DFT results

crystal, case, functional, remark, isotropic ⁶⁷Zn hyperfine coupling [MHz], principal ⁶⁷Zn hyperfine value (smallest in size) [MHz], principal ⁶⁷Zn hyperfine value (middle in size) [MHz], principal ⁶⁷Zn hyperfine value (largest in size) [MHz]
a-InGaZnO4 at a low density of 5.53 g/cm³, "Zn atom (neighbours O at 1.89, 1.95, 2.07 and 2.30 Å; H at 1.79 Å; nearest metal Ga at 2.79 Å; 1.79 Å from the defect) at interstitial H (charge 0; as H on metal; nearest metals Zn at 1.8 Å, In at 2.4 Å, Zn at 2.5 Å, In at 2.9 Å and Ga at 3.2 Å)", HSE06 on r2SCAN geometries, a learned potential made the glass; the isotropic part lacks core polarization; this form is never the stable one in HSE06, -67.2, -54.8, -65.1, -81.8